DFT results

When zinc-doped GaAs with a dopant concentration of 10^18.3 cm⁻³, annealed at 475 °C after growth at 550 °C, an anion share of 0.6 and a hydrogen partial pressure of 10^−1 bar is calculated with r2SCAN, the log10 of the p-type carrier density in 1/cm³ is 18.30 and the supersaturation (μ − μ_sat) is -0.738 eV.